Simulation summary

harmonic transition-state theory on rev-vdW-DF2 predicts that EtCp(ads) → cyclo[C(CH₂CH₂)CHCHCHCH](ads) + H(ads) on Mo(110) (remark: this method missed its lab check on barriers) has a log₁₀ of the forward rate constant k_f (s⁻¹) at 200 °C of 6.9, a log₁₀ of the forward rate constant k_f (s⁻¹) at 300 °C of 7.8, a log₁₀ of the forward rate constant k_f (s⁻¹) at 400 °C of 8.5 and a log10 of the reverse rate constant in s⁻¹ at 300 °C, per site at unit coverages of 2.8. harmonic transition-state theory on r2SCAN+rVV10//rev-vdW-DF2 predicts that the reaction CHCF* → CCF* + H* on Ir(111) (remark: the same calculation in rev-vdW-DF2 missed its lab check on barriers) has a log₁₀ of the forward rate constant k_f (s⁻¹) at 200 °C of -1.2, a log₁₀ of the forward rate constant k_f (s⁻¹) at 300 °C of 1.3, a log₁₀ of the forward rate constant k_f (s⁻¹) at 400 °C of 3.1, a log10 of the reverse rate constant in s⁻¹ at 300 °C, per site at unit coverages of 6.2 and a common logarithm of the reaction probability per molecule striking the surface from the gas at 300 °C of 0.0.